## Al (Fm-3m, no. 225), randomly distributed substitutional F on Al sites, c = 12.0/100 per lattice site
LDA on PBEsol geometries results
remark: the lattice partly rebuilt itself on relaxing
density of states at the Fermi level: 0.36 states/(eV atom)

## (0001) face of ruthenium with 25% of its hcp hollows filled by oxygen in a 2×2 superstructure, W atom (in Cl4W; bonded to 4 Cl, and to O and 2 Ru of the surface) of reacted WCl6 (split into Cl4W (on O and Ru) and 2 × Cl (on Ru)), at a coverage of 0.99/nm²
PBEsol ΔSCF on r2SCAN+rVV10 geometries results
remark: not checked against measurements; other products may be lower; less sure for a transition metal in a compound
W 4f7/2 BE shift from W with 6 bonded Cl neighbors in WCl6 vapor (WF of the adsorbate-free surface added): -4.60 eV

## TaN (P-6m2, no. 187), vacancy-assisted potassium migration, substitutional on the Ta site, paired with V_Ta
r2SCAN results
remark: a structure wasn't relaxed in its final electronic state
potassium Bader net charge in the minimum-energy state: 0.60 e
K magnetic moment in the lowest-energy configuration: 0 Bohr magnetons
relaxation volume in the lowest-energy state: 2.2 Å³
minimum K-N distance in the ground state: 2.32 Å
minimum K-Ta distance in the ground state: 2.81 Å

## hydroxylated (0001) surface of α-Al2O3 at a bridging OH coverage of 15.3 nm⁻², band of the Al-O stretch of OH bonded to two Al (mixed with the bend of OH bonded to two Al; 3 modes per cell) at the reacting site after the step O-H* + MoCl5 → O-MoCl4* + HCl, lateral cell size 1.4 nm²
r2SCAN+rVV10 results
remark: the product may have lower forms
average interatomic distance in the bonds that stretch: 1.788 Å
longitudinal interatomic force constant (Cartesian IFC) of the bond: 13.1 eV/Å²

## In vacancy near the interface of pseudomorphic In0.5Ga0.5As on InP(001), in InP, 3.7 Å from interface 1, bonded to 4 P atoms
HSE06 results
remark: one site in one model
net spin polarization N↑ − N↓ in charge state -3: 0.00 Bohr magnetons
closest P–P distance across the vacancy at charge -3: 3.66 Å

## adsorbed AlH(CH3) on the mixed Al/Ni-terminated (110) surface of NiAl with an ethylcyclopentadienyl (EtCp) precoverage of 3.0 per nm², simulation cell of 1.64 nm² in the surface plane
rev-vdW-DF2 results
remark: this method missed its lab check on clean surfaces; an adsorbed state may be short-lived
formation energy from bulk Al and gaseous CH4: -0.06 eV

## the aqueous cleavage of the Ti-O bond of Ti(OH)2F-OTi(OH)3 (a cluster model of TiO2) by acid hydrolysis with H3O⁺, 3 further explicit waters, etchant at 1 mol/L, hydrolysis
r2SCAN-D4/SMD//B3LYP-D4 results
remark: this method missed its lab check; the metal has fewer neighbors than in many solids, so may react far more easily than its film; the metal may hold too few waters; ωB97M-V's barriers on metals are below measured ones; forms with a further bridge, which can be much lower, were left out
ΔG‡ at 25 °C (maximum rise in G from the reactants or any prior minimum): 54.3 kJ/mol
log10 of the pseudo-first-order Eyring rate constant per bond in s⁻¹ at 25 °C and 1 mol/L etchant: 3.3

## RuSi (Pm-3m, no. 221), vacancy-assisted copper migration, substitutional on the Si site, paired with V_Si
r2SCAN results
Bader charge on Cu at the saddle point: 0.10 e
Cu magnetic moment at the saddle point: 0 Bohr magnetons
relaxation volume at the saddle point: 0.3 Å³
shortest Cu-Ru interatomic distance at the saddle point: 2.31 Å